Simulation summary

When ScZr4Te2Se6 (#12) is calculated with r2SCAN, the E_f is -1.51 eV per atom.

We ran r2SCAN+rVV10 on Ag2SnTe2Se (#36) and found that its E_f is -0.15 eV per atom.

We ran r2SCAN+rVV10 on Al2S3 (Cc) and found that its E_f is -1.24 eV per atom. Experimentally, Al2S3 (P61) has a formation enthalpy of -724 kJ/mol (single crystal, 298 K).

We ran r2SCAN on spinel Y2MgS4 (#227) and found that its E_f is -2.19 eV per atom.

We ran r2SCAN on Sr5InAl5 (#187) and found that its E_f is -0.34 eV per atom.

We ran r2SCAN+rVV10 on Li4Hf3S8 (#166) and found that its E_f is -1.70 eV per atom.

We ran r2SCAN on Sc2Ta3Ge4 (#62) and found that its E_f is -0.69 eV per atom.

When HfCoSn (#189) is calculated with r2SCAN, the E_f is -0.38 eV per atom.